Calculated properties

Pt₂Cu (P3̄m1) by r2SCAN+D4 → calculated density 17.85 g/cm3, energy above the lowest-energy combination of other phases 32 meV atom⁻¹, total density of states (TDOS) at E_F 0.97 per eV per atom
NaNb₄W₂Bi (P4/nmm) by r2SCAN+rVV10 → calculated density 10.10 g/cm3, energy above the lowest-energy combination of other phases 122 meV atom⁻¹, atomization energy per atom 5.96 eV per atom, total density of states (TDOS) at E_F 0.69 per eV per atom
Ba₃AlO₃NH₂ (Cmce) by r2SCAN+rVV10 → calculated density 5.42 g/cm3, energy above the lowest-energy combination of other phases -11 meV atom⁻¹, atomization energy per atom 5.00 eV per atom
PbMgMo₃O₁₂ (P2₁/c) by r2SCAN meta-GGA → calculated density 4.04 g/cm3, energy above the lowest-energy combination of other phases 54 meV atom⁻¹, atomization energy per atom 5.28 eV per atom
LaNiGa (P2₁/c) by r2SCAN meta-GGA → calculated density 7.13 g/cm3, energy above the lowest-energy combination of other phases -46 meV atom⁻¹, atomization energy per atom 4.42 eV per atom, total density of states (TDOS) at E_F 0.46 per eV per atom
RbPa3O8 (R-3m) by r2SCAN+rVV10 → calculated density 8.39 g/cm3, atomization energy per atom 7.33 eV per atom
ThTeS (P6̄2m) by r2SCAN meta-GGA → calculated density 8.19 g/cm3, energy above the lowest-energy combination of other phases 74 meV atom⁻¹, atomization energy per atom 5.60 eV per atom
Ti₁₂Ta₆Sn₅C₁₂Sb₄ (P6̄2m) by r2SCAN meta-GGA → calculated density 8.32 g/cm3, energy above the lowest-energy combination of other phases 32 meV atom⁻¹, atomization energy per atom 6.40 eV per atom, total density of states (TDOS) at E_F 0.48 per eV per atom
BaCa₁₁C₂₄ (Pm) by r2SCANh → calculated density 2.39 g/cm3
Ni2Pt (Amm2) by r2SCAN meta-GGA → calculated density 14.05 g/cm3, energy above the lowest-energy combination of other phases 103 meV atom⁻¹, atomization energy per atom 5.00 eV per atom, total density of states (TDOS) at E_F 1.10 per eV per atom
Ti₂CuSb₃ (P4̄m2) by r2SCAN meta-GGA → calculated density 7.35 g/cm3, energy above the lowest-energy combination of other phases 71 meV atom⁻¹, atomization energy per atom 3.81 eV per atom, total density of states (TDOS) at E_F 0.61 per eV per atom
HfZrGe2SbTe (P4/nmm) by r2SCAN+rVV10 → calculated density 8.51 g/cm3, energy above the lowest-energy combination of other phases -5 meV atom⁻¹, atomization energy per atom 5.09 eV per atom, total density of states (TDOS) at E_F 0.22 per eV per atom
Lu₃CuSiSe₇ (P6₃) by r2SCAN meta-GGA → calculated density 7.22 g/cm3, energy above the lowest-energy combination of other phases 55 meV atom⁻¹, atomization energy per atom 4.68 eV per atom
Tm₆CuSb₂ (P6̄2m) by r2SCAN meta-GGA → calculated density 9.47 g/cm3, energy above the lowest-energy combination of other phases 13 meV atom⁻¹, total density of states (TDOS) at E_F 0.85 per eV per atom
Cr₇C₅ (C2/m) by r2SCAN meta-GGA → calculated density 6.39 g/cm3, energy above the lowest-energy combination of other phases 40 meV atom⁻¹, atomization energy per atom 5.17 eV per atom, total density of states (TDOS) at E_F 0.40 per eV per atom
MgAuTe₂ (P3̄m1) by r2SCAN+rVV10 → calculated density 6.66 g/cm3, energy above the lowest-energy combination of other phases 232 meV atom⁻¹, atomization energy per atom 2.98 eV per atom, total density of states (TDOS) at E_F 0.54 per eV per atom
Sc₅Hg₂B₈ (R3̄m) by r2SCAN meta-GGA → calculated density 6.37 g/cm3, energy above the lowest-energy combination of other phases 30 meV atom⁻¹, atomization energy per atom 5.47 eV per atom, total density of states (TDOS) at E_F 0.44 per eV per atom
CsTa₁₆Si₄Te₁₆ (P422) by r2SCAN+rVV10 → calculated density 8.22 g/cm3, energy above the lowest-energy combination of other phases 8 meV atom⁻¹, atomization energy per atom 5.84 eV per atom, total density of states (TDOS) at E_F 0.11 per eV per atom
Nb₁₄O₁₇ (Cmmm) by r2SCAN meta-GGA → calculated density 6.48 g/cm3, energy above the lowest-energy combination of other phases 42 meV atom⁻¹, atomization energy per atom 6.82 eV per atom, total density of states (TDOS) at E_F 0.26 per eV per atom
Ba₄IrO₇ (C2) by r2SCAN meta-GGA → calculated density 6.89 g/cm3, energy above the lowest-energy combination of other phases -34 meV atom⁻¹, atomization energy per atom 5.28 eV per atom
Li₃Ti₃W₅Os₅Ir₃Si₈ (Amm2) by r2SCAN meta-GGA → calculated density 11.55 g/cm3, energy above the lowest-energy combination of other phases 91 meV atom⁻¹, atomization energy per atom 6.34 eV per atom, total density of states (TDOS) at E_F 0.03 per eV per atom
Sc4Zr11GeS30 (C2/m) by r2SCAN meta-GGA → calculated density 3.44 g/cm3, energy above the lowest-energy combination of other phases 53 meV atom⁻¹, atomization energy per atom 5.46 eV per atom
AuScSe₂ (R3̄m) by r2SCAN+rVV10 → calculated density 6.49 g/cm3, energy above the lowest-energy combination of other phases 106 meV atom⁻¹, atomization energy per atom 4.51 eV per atom
Cr₃H₃SiCO₆ (P3̄) by r2SCAN+U+rVV10 → calculated density 3.29 g/cm3, energy above the lowest-energy combination of other phases 37 meV atom⁻¹
Ce₆Cu₂ZrO₁₆ (Fddd) by r2SCAN+U → calculated density 6.83 g/cm3, energy above the lowest-energy combination of other phases 77 meV atom⁻¹
KNaTiGeO5 (P1) by r2SCAN meta-GGA → calculated density 2.70 g/cm3, energy above the lowest-energy combination of other phases 100 meV atom⁻¹, atomization energy per atom 5.08 eV per atom
NbN (P6̄2m) by DFT (PBEsol) → calculated density 7.89 g/cm3, energy above the lowest-energy combination of other phases 5 meV atom⁻¹, total density of states (TDOS) at E_F 0.15 per eV per atom [measured: NbN (NaCl type, Fm-3m): density = 8.4 g/cm³]
BaCuScSe₃ (Cmcm) by r2SCAN meta-GGA → calculated density 5.54 g/cm3, energy above the lowest-energy combination of other phases -57 meV atom⁻¹, atomization energy per atom 4.66 eV per atom
Ca₂HfZr₂C₃O₂ (I4/mmm) by r2SCAN meta-GGA → calculated density 6.37 g/cm3, energy above the lowest-energy combination of other phases 96 meV atom⁻¹, atomization energy per atom 6.85 eV per atom, total density of states (TDOS) at E_F 0.07 per eV per atom
cubic perovskite SrTiO₃ by r2SCAN+U+rVV10 → calculated density 5.13 g/cm3, energy above the lowest-energy combination of other phases -53 meV atom⁻¹ [measured: density = 5.123 g/cm³ (298 K)]
Co₂NiPt (P4/mmm) by r2SCAN meta-GGA → calculated density 12.75 g/cm3, energy above the lowest-energy combination of other phases 105 meV atom⁻¹, atomization energy per atom 4.93 eV per atom, total density of states (TDOS) at E_F 0.74 per eV per atom
LuIn₃O₆ (R3̄) by r2SCAN meta-GGA → calculated density 7.85 g/cm3, energy above the lowest-energy combination of other phases 35 meV atom⁻¹, atomization energy per atom 5.15 eV per atom